Calculated properties

With RPBE on r2SCAN geometries, we obtain for iridium diffusion via vacancies in TiN (Fm-3m) (substitutional on the Ti site, paired with V_Ti) (remark: not checked against measurements) a vacancy–solute binding energy, positive for attraction of 0.39 eV.
With LAK on r2SCAN geometries, we obtain for an O atom (bonded to 3 In and 1 Ga; to 2 In and 1 Ga without the defect; 3.66 Å from the defect) at two interstitial H from a split H2 (charge 0; as one H on metal and a hydroxyl; the metals nearest to either H are Zn at 1.6 Å, Zn at 1.9 Å, Ga at 2.3 Å, Zn at 2.5 Å and In at 2.7 Å) in amorphous mixed oxide of indium, gallium and zinc in the atomic proportions 3:1:2 (remark: such values missed their lab check; a learned potential made the glass; includes a lasting rearrangement of the glass; the sign means little, as η is near 1) a ¹⁷O quadrupolar coupling constant C_Q of -2.49 MHz.
Calculations on the etch step (*N)SiF3 + HF(g) → *NH + SiF4(g) (HF breaking the last Si-N back bond; once the site has reacted with 2 HF; the site also has a dative bond) on β-Si3N4(0001) passivated by 6.0 NH2 and 6.0 NH per nm² (cell area 1.50 nm²) with ωB97M-V//r2SCAN+rVV10 with a CCSD(T) cluster correction (remark: r2SCAN+rVV10 missed its lab check on barriers; a higher saddle may lie on the way; other bonds change too; the by-product is still bonded; the reference surface relaxed to a lower form; the saddle covers only a later part of the step; the saddle covers only part of the step) yield a reverse barrier from the adsorbed products of 1.72 eV.
Calculations on the gallium–boron complex (Ga_i–B_Ga) in GaN (charge 0, spin 1/2, about Cs symmetry, nucleus: B with 1 N at 1.32 Å and 2 Ga at 2.00 to 2.02 Å, part of the defect, 1.32 Å from the atom with the most spin) with DFT-HSE06 (remark: in a test radical the isotropic part was over 25% off the all-electron value) yield a principal ¹¹B hyperfine coupling constant of smallest magnitude of 8.32 MHz, an intermediate-magnitude principal value of A(¹¹B) of -40.3 MHz, a largest-magnitude principal value of A(¹¹B) of -45.4 MHz and a core spin-polarisation contribution to the ¹¹B Fermi contact term of -20.5 MHz.
Calculations on the reaction SiHCl* → SiCl* + H* (decomposition of an adsorbed fragment; the group's H moves to a surface Si atom that is two bonds from its site) bridging the two atoms of one dimer (Si and Si) on otherwise clean Si0.5Ge0.5(001)-(2×1) coherently strained to Si (−2.0% strain) (surface supercell of 2.36 nm²) with rev-vdW-DF2//r2SCAN+rVV10 (remark: not checked against measurements; one random arrangement of the alloy) yield a reaction energy of 0.02 eV.
Calculations on Zn at the Σ7 (321)[-111] symmetric tilt grain boundary in fcc Rh (substituting for Rh, 1.23 solute atoms per nm²) with PBEsol + Landauer transport (remark: the same calculation in r2SCAN missed its lab check on pure metals' clean boundaries; may not be converged) yield a solute-induced increase in specific grain boundary resistance of -0.009 fΩ m², an ASR (area-specific resistance) of 0.498 fΩ m², a mean electron reflection probability of 53.4 % and a Landauer conductance divided by cross-sectional area of 1.071 ×10¹⁵ S/m².
Calculations on the reaction O-H* + SiH3(NiPr2) → O-SiH3* + HNiPr2 (first ligand exchange) on dried amorphous SiO2, with strained, exposed Si and 1.4 free OH per nm² (simulation cell of area 1.45 nm²) with rev-vdW-DF2//r2SCAN+rVV10 (remark: not checked against measurements; a more strongly bound state lies off this path; may bind too strongly, as part of the slab is held; one patch of a glass that a learned potential made; the gas binds more strongly elsewhere, from where a barrier would be higher) yield an energy of adsorption of the unreacted species (exothermic taken as negative) of -0.86 eV.
With optB88-vdW on rev-vdW-DF2 geometries, we obtain for an ordered monolayer of the alcohol C4H10O (R-OH → RO* + H*, R = butyl, H* on a surface anion) on clean hexagonal La2O3(0001) (remark: not checked against measurements; a small difference, which magnifies errors; at one density or more, includes a rearrangement of the surface) an incremental reaction energy per added molecule (2.99 → 3.74 nm⁻², negative if exothermic) of -1.8 eV and an incremental reaction energy per added molecule (3.74 → 4.99 nm⁻², negative if exothermic) of -1.5 eV.